amorphous SiO2 with 1.4 free OH per nm², reaction Si(acac)* + Hacac(g) → Si(acac)2* + H* (on O) at a top Si atom (originally bonded to 4 O), 1.45 nm² cell by rev-vdW-DF2//r2SCAN+rVV10 (remark: not checked against measurements; a state may be metastable; another Si also takes a fifth neighbour, which the equation doesn't show; crowded by its periodic images; one patch of a glass that a learned potential made; the site is in a strained three-membered ring; the surface is metastable, as it has a lower form) → reaction energy of the ligand's uptake -0.51 eV
(001) CuCl₂ surface, reaction Cu(PF3)* + PF3(g) → Cu(PF3)2* at a top Cu atom (originally bonded to 4 Cl), 1.67 nm² supercell by r2SCAN+rVV10 (remark: not checked against measurements; a lower magnetic state may exist; a state may be metastable; an electron also moves, which the equation doesn't show; another spin state is close in energy; its electronic state is in doubt) → reaction energy of the ligand's uptake -0.01 eV
α-PdCl₂(110) surface, reaction Pd* + Cl* + HBr(g) → PdBr* + HCl(g) at a top Pd atom (originally bonded to 4 Cl), 1.55 nm² supercell by r2SCAN+rVV10 (remark: not checked against measurements) → reaction energy of the ligand's uptake -0.28 eV
clean (101) surface of anatase TiO₂, reaction Ti* + CH3COOH(g) → Ti(CH3COO)* + H* (on O) at a top Ti atom (originally bonded to 5 O), 1.55 nm² supercell by rev-vdW-DF2//r2SCAN+rVV10 (remark: not checked against measurements) → reaction energy of the ligand's uptake -1.18 eV
β-ZrF4(100), reaction Zr* + NMe3(g) → Zr(NMe3)* at a top Zr atom (originally bonded to 6 F), 1.54 nm² cell by ωB97M-V//r2SCAN+rVV10 (remark: not checked against measurements) → reaction energy of the ligand's uptake -1.78 eV
CuBr(110), reaction Cu* + pyridine(g) → Cu(py)* (py = pyridine) at a top Cu atom (originally bonded to 3 Br), 1.78 nm² cell by HSE06-D3(BJ)//r2SCAN+rVV10 (remark: not checked against measurements; the whole slab distorted, so it may not be the real surface) → reaction energy of the ligand's uptake -1.15 eV
pristine rutile GeO₂(110), reaction Ge(HCOO)2* + HCOOH(g) → Ge(HCOO)3* + H* (on O) at a top Ge atom (originally bonded to 5 O), 1.43 nm² supercell by rev-vdW-DF2//r2SCAN+rVV10 (remark: not checked against measurements; a state may be metastable; sensitive to the slab's thickness) → reaction energy of the ligand's uptake -0.81 eV
(111) SrF₂ surface, reaction Sr(NH2)* + F* + NH3(g) → Sr(NH2)2* + HF(g) at a top Sr atom (originally bonded to 7 F), 1.29 nm² supercell by RPBE//r2SCAN+rVV10 (remark: not checked against measurements) → reaction energy of the ligand's uptake 2.04 eV